DFT results

orthorhombic BiBa2KO5 (Immm, #71) by SG4 (remark: without LO-TO splitting) → highest-frequency Γ mode without LO–TO splitting 543 cm-1
monoclinic Hg3Mg2BaO6 (C2/m, #12) by PBEsol (remark: without LO-TO splitting) → highest-frequency Γ mode without LO–TO splitting 668 cm-1